Calculated properties

A free-standing 1.27 nm diameter [110] nanowire of Co [Fm-3m] (30 atoms per repeat) was studied in GGA-PBEsol, where its share of the bulk's bonds lost in the ideal cut (bonds of up to 2.94 Å) equals 17 % and its share of undercoordinated atoms in the ideal cut equals 53 %.

A free-standing [0001] nanowire (d = 0.79 nm) of hexagonal Ti [P6_3/mmc] (13 atoms per period) was studied in r²SCAN, where its share of the bulk's bonds lost in the ideal cut (bonds of up to 3.45 Å) equals 35 % and its share of undercoordinated atoms in the ideal cut equals 92 %.